Computed values

When the LaZn3Si(100) surface (I4mm) (8.3 Å thick film) is calculated with vdW-DF2, the electron work function is 3.32 eV.

We ran HSE06 on NiAs-type NiPo and found that its density of electronic states g(E) within roughly 0.4 eV on either side of the Fermi level is 0.420 states/eV per atom.

When NbCoSi (Pnma) is calculated with r2SCAN+rVV10, the mean atomic volume is 13.1 Å3/atom.

We ran HISS on TaCo6Si6 (P6/mmm) and found that its density of electronic states g(E) within roughly 0.4 eV on either side of the Fermi level is 0.237 states/eV per atom.

When Ti4WCo3 (P4/mmm) is calculated with r2SCAN+rVV10, the mean atomic volume is 13.6 Å3/atom.

We ran HISS on a (001) film of MgY2Se3 (around 9 Å in thickness, indices relative to the ordered structure's axes, outermost Y exchanged for Sc) and found that its calculated band-gap energy is 0.00 eV.

When the BaSr2Pd(001) surface (Cmcm) (20.7 Å thick film) is calculated with r2SCAN+SOC, the electron work function is 2.46 eV.

When the Ti2Si(10-10) surface (P63/mmc) (15.2 Å thick film) is calculated with r²SCAN, the surface formation energy is 2.49 J/m².

When the CaAg2Ga2(100) surface (P4/nmm) (8.6 Å thick film) is calculated with r²SCAN, the electron work function is 3.89 eV.

We ran PBEsol on B_i^{0} in YCu6Ge2 (P4/mmm) (relative to the pure elements, supercell of 36 atoms) and found that its formation energy is 1.36 eV.

When Si_Al in Ga5AlSb6 (Pmm2) (1 of 4 replaced) is calculated with r²SCAN, the lattice parameter along the a axis is 4.341 Å, the b is 13.09 Å, the cell length c is 6.141 Å, the average nearest-neighbor distance at the 4-coordinate dopant site is 2.630 Å and the per-atom volume change ΔV/V0 is 0.558 %.

When Cu_i^{0} in Rb2OsF6 (P-3m1) (relative to the pure elements, supercell of 27 atoms) is calculated with r2SCAN+rVV10 (remark: doubtful: the cell's symmetry or starting geometry may have kept it from a lower structure), the formation energy is 2.33 eV.

When SrLaGa2 (P-1) is calculated with PBEsol, the density of electronic states g(E) within roughly 0.4 eV on either side of the Fermi level is 0.836 states/eV per atom.

When the (10-10) surface of Hf3Au2CuAl3 (P-62m) (5.8 Å film) is calculated with HISS, the calculated band-gap energy is 0.00 eV.

When TiAlNb2C4 (P-1) is calculated with PBEsol, the density of electronic states g(E) within roughly 0.4 eV on either side of the Fermi level is 0.222 states/eV per atom.

When Bi_Hf (3-fold site) in Hf8C4N (R-3m) (1 of 16 replaced) is calculated with SCAN+rVV10, the density of electronic states g(E) within roughly 0.4 eV on either side of the Fermi level is 0.394 states/eV per atom.

We ran r2SCAN+D3(BJ) on the VRh3(111) surface (Pm-3m) (4.3 Å thick film) and found that its calculated band-gap energy is 0.00 eV.

We ran r²SCAN on Ni_Si (3-fold site) in LaPtSi2 (C2/c) (1 of 16 replaced) and found that its lattice parameter along the a axis is 4.360 Å, its b is 16.98 Å, its cell length c is 4.245 Å, its average nearest-neighbor distance at the 3-coordinate dopant site is 2.436 Å and its per-atom volume change ΔV/V0 is -0.232 %.

We ran HSE06 on the La3RhIn3Sn2(10-10) surface (P-62m) (19.9 Å thick film) and found that its calculated band-gap energy is 0.00 eV.

We ran WC on the full-Heusler CrCo2Ge(110) surface (6.0 Å thick film) and found that its magnetic moment is 0.58 μB per atom.

When Va_Zr^{0} (8-fold site) in Zr3TiO8 (I-42m) (simulation box of 24 atoms) is calculated with PBEsol (remark: doubtful: the cell isn't fully relaxed), the calculated largest eigenvalue gap in the neighborhood of the Fermi level is 2.761 eV and the calculated occupied-unoccupied gap is 0.000 eV.

We ran PBEsol on B2 VRu (Pm-3m) and found that its density of electronic states g(E) within roughly 0.4 eV on either side of the Fermi level is 1.604 states/eV per atom.

We ran HSE12s on the Ca4La2As3O2(101) surface (I4/mmm) (13.3 Å thick film) and found that its electron work function is 2.30 eV.

When the (110) surface of CaLa4Ag5 (P4/mmm) (5.2 Å film) is calculated with PBEsol (remark: doubtful), the density of electronic states g(E) within roughly 0.2 eV on either side of the Fermi level is 1.339 states/eV per atom.